Computed values

Formula  Space group  Functional  Width of hyperbolic range [eV]  Mean interband ε2 from 800 to 2500 nm
SrPtCu  Imma  r²SCAN  0.00  37